Computed values

Formula, System, Method, Remark, Result
Si-for-Sc substitution at the coincidence-type interphase boundary between (111)-oriented Al3Sc and (0001)-oriented Ru, "0.87 nm² of interface per solute atom, supercell with 3:13 surface cells, rotation angle 16.1°, in-plane strains in Ru of 2.7% and 2.7%", r²SCAN, "this method missed its lab check; an idealized interface, with no sites tried inside the Ru; the conductor would break within itself first", "effect of solute on work of separation, per solute atom, Rice-Wang (positive = cohesion-enhancing, negative = embrittling), Al3Sc-side fracture surface carrying the solute 0.93 eV; change in work of separation per unit area, solute on the Al3Sc fracture surface 0.17 J/m^2"
"dissociative (e,2e) reaction of gas-phase CHF2CF2CH2F leading to neutral CHF2CF2CHF and the H⁺ ion", "parent molecule: 1,1,2,2,3-pentafluoropropane", ωB97M-V//ωB97X-D3(BJ), -, thermochemical onset at 0 K 17.73 eV
amorphous In-Ga-Zn oxide (In:Ga:Zn = 2:1:1), O atom (of those within 4 Å) whose 1s level changes most at an O vacancy (charge +2), r2SCAN with a full core hole, such values missed their lab check; a learned potential made the glass; some sites aren't minima in HSE06; some sites include a lasting rearrangement of the glass, "change in centroid energy of an atom's O K-edge absorption on introducing the defect, average of 16 sites -0.02 eV; O K-edge XANES centroid shift vs. the same atom without the defect (min of 16 sites) -0.39 eV; first-moment (centroid) shift ΔE of the O K-edge absorption versus the same atom in the defect-free host, highest of 16 sites 0.57 eV; spread (1 s.d.) of the shift in the centre of gravity of the O K-edge absorption among 16 sites 0.27 eV"
gas-phase reaction InCl(OH)2 → In(OH)2 + Cl, -, r2SCAN-D4//PBE0-D3(BJ), not checked against measurements, bond strength as the dissociation enthalpy at T = 298 K 359.8 kJ mol⁻¹